DFT results

Nb₃Mo₅ in P-4m2 by r²SCAN -> phonon resistivity ρph perpendicular to c at T = 300 K 5.350 μΩ-cm, 300 K lattice-scattering resistivity along c 5.164 μΩ-cm, EPC constant λ 0.296, average distance an electron travels between collisions at 300 K 15.16 nm
ZrNiP in P6₃/mmc by r²SCAN -> phonon resistivity ρph perpendicular to c at T = 300 K 34.24 μΩ-cm, 300 K lattice-scattering resistivity along c 28.65 μΩ-cm, EPC constant λ 0.465, average distance an electron travels between collisions at 300 K 4.734 nm
MgY₂S₃ in P-3m1 by r²SCAN -> phonon resistivity ρph perpendicular to c at T = 300 K 39.73 μΩ-cm, 300 K lattice-scattering resistivity along c 515.5 μΩ-cm, EPC constant λ 0.666, average distance an electron travels between collisions at 300 K 5.296 nm
AuSb in P63/mmc by r²SCAN (remark: doubtful: two programs disagree under PBEsol) -> phonon resistivity ρph perpendicular to c at T = 300 K 16.80 μΩ-cm, 300 K lattice-scattering resistivity along c 16.23 μΩ-cm, EPC constant λ 0.812
MoCu₂Al in P4mm by r²SCAN -> phonon resistivity ρph perpendicular to c at T = 300 K 13.71 μΩ-cm, 300 K lattice-scattering resistivity along c 20.09 μΩ-cm, EPC constant λ 0.411, average distance an electron travels between collisions at 300 K 9.097 nm
SrMgAuSi₂ in I-4m2 by r²SCAN -> phonon resistivity ρph perpendicular to c at T = 300 K 13.22 μΩ-cm, 300 K lattice-scattering resistivity along c 14.04 μΩ-cm, EPC constant λ 0.247, average distance an electron travels between collisions at 300 K 15.91 nm
V₂WTa₂ in R-3m by r²SCAN -> phonon resistivity ρph perpendicular to c at T = 300 K 19.30 μΩ-cm, 300 K lattice-scattering resistivity along c 19.99 μΩ-cm, EPC constant λ 0.869, average distance an electron travels between collisions at 300 K 3.030 nm
CuSe2 in P63/mmc by PBEsol -> phonon resistivity ρph perpendicular to c at T = 300 K 44.36 μΩ-cm, 300 K lattice-scattering resistivity along c 24.01 μΩ-cm, EPC constant λ 0.560, average distance an electron travels between collisions at 300 K 4.432 nm